Simulation summary

vdW-DF2 run on MgWRh6 (space group P4/mmm), Al substituting for Mg, 1 in 4 (remark: doubtful: it includes the strain energy of another functional's geometry) finished: ΔE_sub = -0.57 eV
PBEsol run on RhIn₅ (space group I4/mcm), tin at the indium position (10-fold site), substituted fraction x = 1/20 finished: ΔE_sub = 0.06 eV
r2SCAN run on Lu3ScO6 (space group R-3), Cd substituting for Sc (site 1 of 2), 1 in 4 finished: ΔE_sub = 8.66 eV
r2SCAN run on InAl7P2As6 (space group Pm), Ga substituting for Al (site 6 of 7), 1 in 14 finished: ΔE_sub = 0.38 eV
SevenNet-l3i5 (machine-learned potential) run on Ag₃SbF₁₂ (space group P1̄), chlorine at the fluorine position (site 2 of 6), substituted fraction x = 1/24 finished: ΔE_sub = 1.27 eV
HSE06 run on V2Mo2Al3 (space group R-3m), W substituting for Mo, 1 in 8 finished: ΔE_sub = 0.33 eV
vdW-DF2 run on B1 ZnO, cadmium at the zinc position, substituted fraction x = 1/16 (remark: doubtful: it includes the strain energy of another functional's geometry) finished: ΔE_sub = 0.96 eV
PBEsol run on Sn₃Si₄Ge₇ (space group Imm2), aluminum at the silicon position (site 4 of 4), substituted fraction x = 1/8 finished: ΔE_sub = 0.11 eV
PBEsol run on CaGa2As2 (space group P63/mmc), In substituting for Ga, 1 in 28 finished: ΔE_sub = 0.23 eV
r2SCAN run on BeZn₃Te₄ (space group P4̄3m), antimony at the tellurium position, substituted fraction x = 1/16 (remark: doubtful) finished: ΔE_sub = 1.68 eV
PET-OMat-S (machine-learned potential) run on BaIr₂Sn₂ (space group Cmme), gallium at the tin position (4-fold site), substituted fraction x = 1/12 finished: ΔE_sub = 0.00 eV
SevenNet-0+D3(BJ) (machine-learned potential) run on Li₄Sr₃Ge₂N₆ (space group C2/m), carbon at the nitrogen position (5-fold site), substituted fraction x = 1/18 finished: ΔE_sub = 2.11 eV